First-principles data

1. wurtzite Al0.75Sc0.25N with Ga on 16.7% of the cation sites, stress-free, one quasi-random Al28Sc12Ga8N48 cell, single domain: r2SCAN+rVV10 (remark: not checked against measurements) stiffness coefficient C11 325 GPa, stiffness coefficient C12 147 GPa, stiffness coefficient C13 127 GPa, stiffness coefficient C33 260 GPa, stiffness coefficient C44 100 GPa
2. amorphous In-Ga-Zn-O (In:Ga:Zn = 4:2:3), O atom (bonded to 1 In, 2 Ga and 1 Zn; 2.95 Å from the defect) at interstitial H (charge -1; as a hydroxyl; nearest metals Ga at 2.4 Å, Zn at 2.6 Å, Zn at 2.8 Å, In at 2.9 Å and Ga at 3.0 Å): HSE06 on r2SCAN geometries (remark: such values missed their lab check; a learned potential made the glass; metals trap two of the electrons, and in HSE06 such forms are almost never as stable as charge +1; the sign means little, as η is near 1) ¹⁷O quadrupole coupling C_Q (eQV_zz/h) 3.07 MHz
3. gas-phase reaction HCl + cyclo[OSiH2OSiH2] → HOSiH2OSiH2Cl, second reactant: a molecular model of a siloxane ring of two Si; surface modeled: silica: PBE0-D3(BJ)//ωB97X-D3(BJ) (remark: not checked against measurements; part of the path wasn't followed, so the barrier may be higher) 298 K activation enthalpy for the singlet channel measured from the separated-reactant asymptote 24.5 kJ mol⁻¹
4. adsorbed MoCl5 on clean Pnma NiSi(010), with b the shortest cell edge, associative (non-dissociative) adsorption at 0.89 nm⁻²: r2SCAN+rVV10 (remark: not checked against measurements; partly dissociated, with a bond stretched by over 18%; the thin slab distorts; the surface is metastable, as it has a lower form; at best metastable, as a reacted form is lower in r2SCAN+rVV10) adsorption energy, defined as E(adsorbate/surface) − E(surface) − E(free adsorbate) -4.59 eV
5. Si30B8O72 glass (a borosilicate with cation ratio B:Si = 4:15), one H2 molecule, site of lowest insertion energy in one supercell, nearest atom of the unperturbed glass 2.98 Å from its center, tightest contact H–O 2.68 Å: PBE0-D3(BJ) on r2SCAN+rVV10 geometries (remark: not checked against measurements; the glass is a bond-switching model) solution energy (relative to the free gas, negative if bound) -0.15 eV
6. amorphous Al2O3 with 7.2 OH/nm², reaction O-H* + Ru(cymene)(chd) → O-Ru(chd)(cymene·H)* (Ru(cymene)(chd) = (1,3-cyclohexadiene)(p-cymene)ruthenium), cell footprint 1.11 nm², gas pressure set to 10 Pa: transition-state theory on ωB97M-V//r2SCAN+rVV10 (remark: r2SCAN+rVV10 missed its lab check on sticking probabilities; a lower path may exist; an approximate top, which may be no true saddle; crowded by its periodic images; includes a surface proton's move; one patch of a glass that a learned potential made; the slab has a lower form) log10 of the surface reaction rate constant relative to the adsorbed state, k in s⁻¹, T = 250 °C -9.8
7. threefold-coordinated Ga atom with one dangling bond and three N neighbours, near the interface between SiO2 and the polar faces of Al0.25Ga0.75N, 0.6 Å into the Al0.25Ga0.75N from interface 1, the metal face, (0001), of Al0.25Ga0.75N against SiO2, total charge 0, reaction: Ga• + HCl → Ga-Cl + H: DFT-r2SCAN (remark: one path at one site in one model; the released atom ends up bonded, not free; an end point may not be fully relaxed; may include a change elsewhere in the stack; the path dips below its start; not checked against measurements) reaction energy -0.54 eV
8. β-gallia (space group C2/m), Pd_i: r2SCAN with HSE06 band edges (remark: a lower state may be missing) zero-phonon line for electron capture in charge state +2 2.12 eV, relaxation energy for electron capture in charge state +2 1.67 eV, average phonon energy ⟨ħω⟩ for electron trapping at a defect of charge +2 39 meV, lower bound on the Huang–Rhys factor S for electron capture in charge state +2 42.7, classical nonradiative multiphonon (NMP) barrier for electron capture in charge state +2 0.03 eV
9. Mo(110): NCCN* → 2 CN*: rev-vdW-DF2 (remark: this method missed its lab check) activation energy from the adsorbed reactant 0.42 eV
10. CH2CH adspecies on the Si-terminated (011) surface of PtSi (cell axes b < a < c): rev-vdW-DF2 (remark: this method missed its lab check) ΔE_form (ref. CH4(g) and H2(g)) 1.62 eV
11. ZrO2 (polar orthorhombic Pca2₁) doped with Y on 6.25% of the cation sublattice and charge-balanced by vacancies on 1.56% of O sites, (001) film, in-plane biaxial strain +1%, a single quasi-random Zr30Y2O63 configuration, best (lowest) unconstrained path found for reversing P in 32 f.u.: HSE06 on r2SCAN+rVV10 geometries (remark: not checked against measurements) ferroelectric switching barrier 10.0 meV per formula unit
12. gas-phase reaction AlMe2Cl + HF → AlMeFCl + CH4: PBE0-D3(BJ) reaction enthalpy change, ΔH_rxn (298 K) -172.2 kJ mol⁻¹, reaction entropy ΔS_r (298 K, 1 bar) -6 J/(mol K)
13. gaseous MoCl5(SMe2), name: pentachloro(dimethyl sulfide)molybdenum: ωB97M-V//ωB97X-D3(BJ) Mo 4d character of the excess-electron orbital in the relaxed anion 65 %, Cl 3p character of the excess-electron orbital in the relaxed anion 31 %, r_rms of the extra electron's orbital in the relaxed anion 1.7 Å
14. reaction Rh(Me-amd)(CO)2* + H* → Rh(CO)2* + HMe-amd* on Si-terminated MnP-type RhSi(011) (axes b < a < c), HMe-amd: N,N'-dimethylacetamidine, Me-amd: N,N'-dimethylacetamidinate: RPBE//rev-vdW-DF2 reaction barrier referenced to the separately adsorbed reactants 0.53 eV
15. wurtzite GaN containing 2.08 at.% boron relative to total cations, zero stress, one Ga47BN48 special quasirandom structure (SQS): DFT (LDA) (remark: not checked against measurements) piezoelectric coupling coefficient k_t^2 1.6 %
16. cubic cobalt disilicide (CoSi2) (space group Fm-3m), freestanding 1.84-nm-thick (111)-oriented thin film, 18 atomic layers, Si termination top and bottom, bulk-truncated d_12(Si–Co) = 0.77 Å, ordered H adatoms (8.2 nm⁻²) on the top face only, 300 K, I ∥ [10-1], site-projected within atomic spheres: DFT-r2SCAN ballistic conductance projected onto the H adsorbate, normalized to the total 0.1 %, fraction of the ballistic conductance carried by layer 1 from the top (Si) 1.4 %, fraction of the ballistic conductance carried by layer 2 from the top (Co) 6.7 %, fraction of the ballistic conductance carried by layer 3 from the top (Si) 1.0 %, fraction of the ballistic conductance carried by layer 4 from the top (Si) 1.4 %, fraction of the ballistic conductance carried by layer 5 from the top (Co) 9.6 %
17. oxygen interstitial (O_i) in a-In-Ga-Zn-O with In:Ga:Zn = 2:1:1, site whose relaxed geometry at charge 0 is a peroxide anion, neighbors In at 2.12 and 2.22 Å for one O, Zn at 2.01 Å and In at 2.16 Å for its partner, E_F at the bottom of the conduction band, ½O2 as reference: DD-PBE0 (remark: a learned potential made the glass; not checked against measurements, and a related check on crystals missed; a single hole may be bound too weakly; one site in one model) defect formation energy, q = -1 0.45 eV
18. bond scission in a free Cr(CO)6 molecule to form Cr(CO)5 and CO: ωB97M-V//ωB97X-D3(BJ) (remark: not checked against measurements) bond cleavage energy at 0 K 1.64 eV
19. V_O in TiN(001)/a-Al2O3/TiN(001) with 5.2×10¹⁴ cm⁻² extra O, in a-Al2O3, 3.8 Å from the outermost atomic plane of the electrode at interface 2, coordinated by 3 Al, 8.6×10¹³ cm⁻²: DFT-HSE06 (remark: one site in one model; includes a wider rearrangement of the stack; not checked against measurements) formation energy with E_F at the electrode Fermi level, relative to O2 molecules 4.61 eV, O scavenging energy with the electrode interior taking up this site's O interstitially (negative = energy gain) 6.35 eV, O scavenging energy with this site's O substituting at an already empty N site in the electrode (negative = energy gain) 0.15 eV
20. Sb adatom on free-standing single-layer 1H-MoS2 with a 21.8° tilt boundary of 5- and 7-fold rings containing Mo-Mo bonds: RPBE on r2SCAN+rVV10 geometries (remark: the same calculation in r2SCAN+rVV10 missed its lab check; the saddle is unconfirmed) transition-state energy for penetration relative to the free atom 1.42 eV, energy change from an adatom on the pristine sheet to the transition state for crossing the sheet 1.22 eV
21. a-TiO2, reaction Ti-O + H2O → Ti-OH + H-O of one molecule with one Ti-O bond, one bond selected for low E_TS, r = 1.92 Å, CN(attacked Ti) = 5 O, CN(leaving O) = 3 Ti, θ(Ti–O–Ti) = 105° and 114° relative to the bond: transition-state theory on r2SCAN+rVV10 (remark: not checked against measurements; a learned potential made the glass; other bonds change too; the attacked bond doesn't fully break; no tunnelling or back reaction) log10 of the pre-exponential factor in s⁻¹ at 25 °C, including the zero-point contribution 14.5, log10 of the pre-exponential factor in s⁻¹ at 400 °C, including the zero-point contribution 13.5, log10 of the pre-exponential factor in s⁻¹ at 900 °C, including the zero-point contribution 13.3
22. Cu lattice-matched in-plane to an Co(0001) substrate: rev-vdW-DF2 (remark: the same calculation in r2SCAN+rVV10 missed its lab check on wetting) wetting energy per atom for monolayer 1 (relative to unstrained bulk metal, negative if wetting is favorable) -0.14 eV, formation energy per atom of monolayer 2 relative to the unstrained bulk metal 0.00 eV, formation energy per atom of monolayer 3 relative to the unstrained bulk metal 0.01 eV, excess surface energy of the monolayer-covered substrate over the bare substrate, bulk-metal reference -0.43 J m⁻², binding energy per atom of the first monolayer relative to free atoms (positive = bound) 3.74 eV, energy per atom for the first ML to go subsurface, under the outermost substrate layer 0.47 eV
23. diamond cubic Si (space group Fd-3m), Au on Si's site next to N on Si's site, charge -1, spin 1/2, about Cs symmetry, nucleus: Si with 4 Si at 2.31 to 2.36 Å, 3.83 Å from the atom with the most spin, mean of 2 alike: DD-PBE0 on HSE06 geometries (remark: the isotropic part lacks core polarization) isotropic part of the ²⁹Si hyperfine tensor -18.8 MHz, anisotropic HF interaction constant b for ²⁹Si (defined by A∥ = a + 2b) -2.54 MHz
24. gas-phase reaction SnH3(SiH3) → SnH2 + SiH4: r2SCAN-D4//PBE0-D3(BJ) (remark: not checked against measurements) reaction enthalpy change, ΔH_rxn (298 K) 109.9 kJ mol⁻¹